| Formula | Space group | Functional | Density of states within about 0.2 eV of the Fermi level [states/eV per atom] |
|---|---|---|---|
| NaLiHgF6 | P312, No. 149 | PBEsol | 1.124 |